Simulation summary

Compound; Symmetry; Case; Functional; Remark; Result
tetragonal ZrRh5In4; P4/mmm; (110) facet, 6.9 Å thick; PBEsol; -; surface energy σ 1.36 J/m2
orthorhombic Sc2SiSe; Cmcm; (010) facet, 10.4 Å thick; r2SCAN; -; E_vac − EF 3.51 eV
orthorhombic ordered Sn0.5Si0.5O2; Cmmm; -; MACE-MPA-0 (machine-learned potential); -; formation energy per atom -2.18 eV/atom
orthorhombic Mo2WPt6CuNi2; Cmmm; -; r²SCAN+rVV10; -; "electronic DOS in a window of about ±0.4 eV centered on the Fermi energy 0.938 states/eV per atom; Mo2WPt6Cu3–Mo2WPt6Ni3 mixing energy (Cmmm endmembers as reference) 6.806 meV per atom"
orthorhombic Cs4HBr3; Cmmm; neutral native hydrogen interstitial (H(i)), 32-atom supercell, elemental reference states; LDA; doubtful: it includes the strain energy of another functional's geometry; energy of formation 0.37 eV
Rb2PdSSe; Cmc21; -; PBEsol; -; conduction-band effective mass 0.69 m_0
monoclinic MgY3Cu8; Cm; copper-site gold (Au(Cu)) (site 3 of 4), 1 out of 24; HSE06; -; energy of substitution -0.97 eV
triclinic BeAg2SiTeSe3; P1; -; PBEsol; -; atomic volume 23.1 Å³/atom
hexagonal perovskite Ba5Ta4O15; -; tantalum-site rhenium (Re(Ta)) (3-fold site), 1 out of 4; PBE0; -; "total magnetization of the cell 2 μB; maximum atom-resolved spin moment 1.507 μB"
cubic elemental tin (Sn); Pa-3; (110) facet, 8.5 Å thick; BEEF-vdW; -; electronic DOS in a window of about ±0.2 eV centered on the Fermi energy 0.533 states/eV per atom
orthorhombic Mn2CoAl2B2; Cmmm; (100) facet, 4.3 Å thick; r2SCAN; -; surface energy σ 2.66 J/m2
Pd2NiTe6; P-31m; (10-10) surface, 11.9 Å film; HSE06; -; computed bandgap energy 0.00 eV